Computed values

GW (G₀W₀@HSE06) gives wolframite-type scandium tantalate (P2/c, #13) a computed bandgap energy of 6.48 eV.